Task: estimate the rev-vdW-DF2//r2SCAN+rVV10 result for the reaction RuO4 → RuO3* + O* at a full inhibitor layer of methanethiol (bound by MeSH → CH3S* + ½ H2; 6.3 per nm²) on bare Ru(0001) (1.57 nm² cell) (remark: not checked against measurements; other bonds change too; the inhibitors move aside, over an unknown barrier).
Answer: energy change of reaction from isolated reactants to adsorbed products -2.73 eV